Simulation summary

Calculations on Y2CH2 (P-3m1) with DFT (PBEsol) yield a rise of pressure for each kelvin at fixed volume and 300 K by PBEsol of 2.29 MPa/K and an absolute value of the mean linear thermal expansion at 300 K by PBEsol of 7.9 10⁻⁶/K.

With DFT (PBEsol), we obtain for tetragonal Zr8MoTc (P4/m) a rise of pressure for each kelvin at fixed volume and 300 K by PBEsol of 2.28 MPa/K and an absolute value of the mean linear thermal expansion at 300 K by PBEsol of 7.0 10⁻⁶/K.

With DFT (PBEsol), we obtain for trigonal Ti2BC (P-3m1) a rise of pressure for each kelvin at fixed volume and 300 K by PBEsol of 2.69 MPa/K.

With DFT (PBEsol), we obtain for orthorhombic Zr2BN (Cmcm) a rise of pressure for each kelvin at fixed volume and 300 K by PBEsol of 3.44 MPa/K.

Calculations on rhombohedral YTh2S (R3m) with DFT (PBEsol) yield a rise of pressure for each kelvin at fixed volume and 300 K by PBEsol of 1.86 MPa/K and an absolute value of the change of pressure for each kelvin at fixed volume and 300 K by PBEsol of 1.86 MPa/K.

Calculations on rhombohedral Hf2BN (R3m) with DFT (PBEsol) yield a rise of pressure for each kelvin at fixed volume and 300 K by PBEsol of 3.93 MPa/K and an absolute value of the mean linear thermal expansion at 300 K by PBEsol of 5.9 10⁻⁶/K.

Calculations on L12 LaSn3 (Pm-3m) with DFT (PBEsol) yield a rise of pressure for each kelvin at fixed volume and 300 K by PBEsol of 3.24 MPa/K and an absolute value of the change of pressure for each kelvin at fixed volume and 300 K by PBEsol of 3.24 MPa/K.

With DFT (PBEsol), we obtain for AlB2-type TiB2 a rise of pressure for each kelvin at fixed volume and 300 K by PBEsol of 3.70 MPa/K.

With DFT (PBEsol), we obtain for monoclinic LiTi3N4 (C2/m) a rise of pressure for each kelvin at fixed volume and 300 K by PBEsol of 6.34 MPa/K.

With DFT (PBEsol), we obtain for SrNbO3 (I4/mcm) a rise of pressure for each kelvin at fixed volume and 300 K by PBEsol of 4.80 MPa/K and a mismatch of the mean linear thermal expansion from 300 to 1000 K with 11 × 10⁻⁶/K by PBEsol of 0.6 10⁻⁶/K.

Calculations on orthorhombic NaBaOs4P4 (Cmmm) with DFT (PBEsol) yield a rise of pressure for each kelvin at fixed volume and 300 K by PBEsol of 2.60 MPa/K and an absolute value of the change of pressure for each kelvin at fixed volume and 300 K by PBEsol of 2.60 MPa/K.

With DFT (PBEsol), we obtain for orthorhombic SrTa2S4 (Imm2) a rise of pressure for each kelvin at fixed volume and 300 K by PBEsol of 1.82 MPa/K.

Calculations on KBaOs4P4 (Cmmm) with DFT (PBEsol) yield a rise of pressure for each kelvin at fixed volume and 300 K by PBEsol of 2.22 MPa/K and an absolute value of the change of pressure for each kelvin at fixed volume and 300 K by PBEsol of 2.22 MPa/K.

With DFT (PBEsol), we obtain for zinc-blende BeSe (F-43m) a rise of pressure for each kelvin at fixed volume and 300 K by PBEsol of 1.67 MPa/K and an absolute value of the change of pressure for each kelvin at fixed volume and 300 K by PBEsol of 1.67 MPa/K.

Calculations on Nb2MoSi2 (P4/mbm) with DFT (PBEsol) yield a rise of pressure for each kelvin at fixed volume and 300 K by PBEsol of 4.45 MPa/K.

With DFT (PBEsol), we obtain for GaP a rise of pressure for each kelvin at fixed volume and 300 K by PBEsol of 1.27 MPa/K and an absolute value of the mean linear thermal expansion at 300 K by PBEsol of 5.1 10⁻⁶/K.